CuBa2TeO6 [#139] by r2SCAN shifted to the HSE06 gap -> photon energy hν at the 1 per micron onset of direct absorption 3.14 eV, calculated absorption onset relative to the band gap 0.18 eV, photon energy hν at the 10 per micron onset of direct absorption 3.23 eV, direct contribution to the absorption coefficient at 589 nm 0.00 per μm, η_max of an ideal 0.5 μm thick solar cell (direct transitions only) 3.0 %
AlSc4N3 [#194] by r²SCAN -> CIELAB lightness L* 63, redness (a*) 4, CIE 1976 b* coordinate 4, CIELAB chroma C* 5
MnAcAsO6 [#149] by r2SCAN+U -> arsenic 4s occupation number per atom 0.7, band center ε_4s − E_VBM of occupied As states -8.62 eV, arsenic 4p occupation number per atom 1.1, band center ε_4p − E_VBM of occupied As states -5.04 eV, oxygen 2p occupation number per atom 4.9, band center ε_2p − E_VBM of occupied O states -2.30 eV
Cd2K2Cs4O [#12] by r²SCAN -> magnetization M 0.00 Bohr magnetons per atom